DFT results

With r2SCAN meta-GGA, we obtain for normal spinel Mg$_{2}$TiO$_{4}$ an electronic permittivity by r2SCAN of 3.56. With r2SCAN meta-GGA, we obtain for ilmenite-type ZnSiO$_{3}$ an electronic permittivity by r2SCAN of 3.54.